transition-state theory on optB88-vdW//r²SCAN+rVV10 (no better than guessing on published processes) predicts that the initial uptake of bis(ethylcyclopentadienyl)ruthenium after the inhibitor iodoethane (100 Pa; a layer with a one-molecule gap in each cell wherever it stays) on bare Ru(0001) vs. methylated amorphous SiO<sub>2</sub> standing in for SiOCH, σ(Si-CH<sub>3</sub>) = 2.8 nm⁻², σ(OH) = 1.4 nm⁻² (P<sub>prec</sub> = 10 Pa) (remark: r2SCAN+rVV10 missed its lab check on sticking probabilities; first steps on ideal surfaces, not a film's selectivity; one patch of a glass that a learned potential made; the limits are for a further step that takes 1 s or no time; the slab may have a lower form; this approach missed its lab check on selectivity; uptake on Ru(0001) may be too high; uptake on SiOCH may be too high) has a lower limit of log10 of the uptake rate on Ru(0001) over that on SiOCH (150 °C) of 14.4 and a upper limit of log10 of the uptake rate on Ru(0001) over that on SiOCH (150 °C) of 18.1.